Computed values

The random-alloy phase of Ca0.75Y0.25Mn2Ge2 in I4/mmm was studied in DFT (r2SCAN), where its mixing enthalpy ΔH_mix equals 3.0 meV per atom, its interaction parameter Ω equals 0.080 eV per shared site, its total spin moment per atom equals 0.00 μB/atom, its density equals 5.48 g/cc and its relative volume deviation from Vegard's law equals -0.4 %.

Within r²SCAN+U, the (111) surface of PrVO3 in P21/c (ending in 4 O over O, from the bulk band edges) (remark: 4f levels left out) is found to have an electron affinity of 2.98 eV.

Within hybrid DFT (HSE06), the (101) surface of tetragonal SiS2 in I-42d (ending in half a plane of S over S and Si, from the bulk band edges) is found to have an electron affinity of 4.35 eV.

Cu vacancy in sulvanite Cu3VS4 in P-43m (in the growth that favours it most) was studied in r²SCAN with HSE06 band edges, where its formation energy ΔEf with the Fermi level at the center of the bandgap equals 0.31 eV.

O_N in ThNI (thorium nitride iodide) in P4/nmm was studied in r²SCAN+rVV10 with HSE06 band edges, where its E(+/0) - E_VBM equals 3.67 eV and its E_CBM - E(+/0) equals 0.04 eV.

Ge_Sb in half-Heusler PdScSb (optimal growth conditions for forming the defect) was studied in r²SCAN with HSE06 band edges, where its formation energy ΔEf with the Fermi level at the center of the bandgap equals -0.07 eV.

Within r²SCAN+rVV10 with HSE06 band edges, Li_Hg in HgMg3Te4 in P-43m (optimal growth conditions for forming the defect) (remark: further charges may be stable) is found to have a formation energy ΔEf with the Fermi level at the center of the bandgap of 0.41 eV.

Within DFT (r2SCAN), Va_Ni× in Ni7Ge in Fm-3m (under nickel-rich conditions, 24d position at fractional coordinates 0, 0.25, 0.25) is found to have a formation energy without structural relaxation of 1.39 eV and a change in total magnetization of -0.8 Bohr magnetons.

Within hybrid DFT (HSE06), the Ca_Ga-Be_i complex in wurtzite gallium(III) nitride (remark: shallow levels aren't counted) is found to have a charge state stable across the entire band gap of 1 e.

Within r²SCAN+U, the (110) surface plane of vanadium dioxide(A) in P4/ncc (2 O termination above VO) is found to have a surface energy γ of 0.76 J/m2.

Within r²SCAN with HSE06 band edges, O_i in LaSbO4 (lanthanum orthoantimonate) in P2_1/c (optimal growth conditions for forming the defect) is found to have a formation energy ΔEf with the Fermi level at the center of the bandgap of 1.98 eV.

Within DFT (r2SCAN), Va_Si× in CrB-type strontium monosilicide (in the silicon-rich limit) is found to have a formation energy without structural relaxation of 2.04 eV.

Al_Si in RuFeTiSi in F-43m (optimal growth conditions for forming the defect) was studied in r²SCAN with HSE06 band edges, where its formation energy ΔEf with the Fermi level at the center of the bandgap equals -0.46 eV.

a (010)-oriented Zr3O3N2 surface in Cm (Zr3O3N2 termination above Zr3O3N2) was studied in DFT (r2SCAN), where its height of occupied surface states above the valence-band maximum (VBM) equals 0.55 eV and its mean in-plane tensile surface stress equals 1.6 N/m.

Within r²SCAN+rVV10 with HSE06 band edges, Va_S in Ac3Si2S8I in C2/c (8f site at (0.22, 0.43, 0.41)) (remark: further charges may be stable) is found to have a zero-phonon line (ZPL) for electron capture at q = +2 of 2.29 eV, a reorganisation energy λ for electron capture by a centre of charge +2 of 1.36 eV, a mean phonon energy ħω for electron capture at q = +2 of 10 meV, a lower bound on the HR factor for electron capture at charge +2 of 141.7, a classical electron capture barrier ΔEb (initial charge +2) of 0.16 eV and a peak emission energy Eem for electron capture at charge +2 (if radiative) of 0.93 eV.

Va_Sb in SbPS4 (antimony thiophosphate) in P-1 (Wyckoff 2i, x = 0.09, y = 0.5, z = 0.32, growth conditions giving the defect its lowest formation energy) was studied in r²SCAN+rVV10 with HSE06 band edges, where its formation energy ΔEf with the Fermi level at the center of the bandgap equals 0.56 eV.

Within r²SCAN+rVV10 with HSE06 band edges, Mg_Ga in Ga2Ag2Te3Se in C2 (optimal growth conditions for forming the defect) is found to have a formation energy ΔEf with the Fermi level at the center of the bandgap of 0.62 eV.

Within DFT (r2SCAN), a (001)-oriented Ta3As surface in C2/c (Ta termination above Ta and Ta) is found to have a mean in-plane tensile surface stress of 0.0 N/m.

The Hf_Al-Hf_Al complex in wurtzite aluminum nitride in P6_3mc was studied in hybrid DFT (HSE06), where its pair binding energy (energy released on pairing) for Fermi level at the valence band maximum equals -0.56 eV, its pair binding energy (energy released on pairing) for Fermi level in the middle of the gap equals -0.56 eV, its pair binding energy (energy released on pairing) for Fermi level at the conduction band minimum equals 1.63 eV and its pair binding energy (energy released on pairing) for neutral defects equals 1.31 eV.

a (110)-oriented SnGa2MgN4 surface in I-42m (Ga2N2 termination above MgSnN2, from the bulk band edges) was studied in DFT (r2SCAN), where its electron affinity equals 4.76 eV.

P_Se in ZrSe3 (zirconium triselenide) in P2_1/m (Wyckoff 2e, x = 0.04, y = 0.25, z = 0.83) was studied in r²SCAN+rVV10 with HSE06 band edges, where its number of unpaired electrons (q = 0) equals 1 and its number of unpaired electrons (q = -1) equals 0.00.

Within r²SCAN+rVV10, In2AgPSe2 in I-4m2 is found to have a formation energy from the elements of -0.44 eV/atom.

Within hybrid DFT (HSE06), the As_Si-Va_Si complex in zincblende SiGe in F-43m (compositionally ordered alloy) (remark: As_Si–v_Si(-3) can rearrange into a lower defect) is found to have a M_tot (q = -3) of 0 Bohr magnetons.

Within r²SCAN+rVV10, C7H6CuN4 in Cmcm is found to have an out-of-plane distance between a layer's outermost nuclei of 6.89 Å, a centre-to-centre layer separation in the crystal of 5.87 Å and a d_min (interlayer, atom to atom) of 2.63 Å.